r²SCAN predicts that MnCo5Tl6 intermetallic (space group Cmmm) (under biaxial strain of +2% in the (001) plane, other dimensions fixed) (remark: doubtful) has a strain energy per atom of 6.712 meV/atom and a ⟨σ_∥⟩ (tension positive) of 2.543 GPa.
MACE-MPA-0 (machine-learned potential) gives UReB3 (space group P63/mmc) (+1.6% uniaxial strain along [11-20]) a strain energy per atom of 4.297 meV/atom and a σ (uniaxial, tension positive) of 7.484 GPa.
OFR2 gives RbYbSe2 (rubidium ytterbium selenide) (space group R-3m) (-0.5% (0001) biaxial strain) (remark: 4f levels left out) a strain energy per atom of 0.494 meV/atom and a ⟨σ_∥⟩ (tension positive) of -0.451 GPa.
PET-OMat-S (machine-learned potential) predicts that Mg3TeSe2 (space group Immm) (under biaxial strain of +2% in the (010) plane, other dimensions fixed) has a strain energy per atom of 7.095 meV/atom and a ⟨σ_∥⟩ (tension positive) of 2.341 GPa.
HSE predicts that Ba3Cu6SiGe2 (space group C2/m) (+0.75% (001) biaxial strain) (remark: doubtful) has a strain energy per atom of 1.338 meV/atom.
GGA-PBEsol predicts that hcp Mg (space group P63/mmc) (+1% biaxial strain in the (0001) plane) (remark: doubtful: the k-mesh, or the interpolation on it, may be too coarse) has a strain energy per atom of 0.569 meV/atom and a ⟨σ_∥⟩ (tension positive) of 0.635 GPa.
GGA-PBEsol predicts that Ga2AlB2As5 (space group Cm) (under biaxial strain of +1% in the (010) plane, other dimensions fixed) has a strain energy per atom of 2.567 meV/atom and a ⟨σ_∥⟩ (tension positive) of 2.271 GPa.
rev-vdW-DF2 gives Hg3Bi2S2Cl8 (space group C2/m) (-0.8% (100) biaxial strain) a strain energy per atom of 0.685 meV/atom and a ⟨σ_∥⟩ (tension positive) of -0.382 GPa.
PET-MAD-S 1.6+D3(BJ) (machine-learned potential) predicts that Ga4Al4Sb5As3 (space group P3m1) (-2.25% (11-20) biaxial strain) has a strain energy per atom of 10.37 meV/atom and a ⟨σ_∥⟩ (tension positive) of -2.852 GPa.
PET-OMAD-S (machine-learned potential) gives kyanite (Al2SiO5) (space group P-1) (-2.4% uniaxial strain along [100]) a strain energy per atom of 5.712 meV/atom and a σ (uniaxial, tension positive) of -8.329 GPa.
rev-vdW-DF2 predicts that ZrTe5 (zirconium telluride) (space group Cmcm) (uniaxial strain ε = -0.75% along [001]) has a strain energy per atom of 0.391 meV/atom and a σ (uniaxial, tension positive) of -0.494 GPa.
r²SCAN gives HfSnO4 (hafnium tin oxide) (space group Pmn21) (+3% [001] uniaxial strain, lateral dimensions fixed) a strain energy per atom of 8.545 meV/atom and a σ (uniaxial, tension positive) of 7.782 GPa.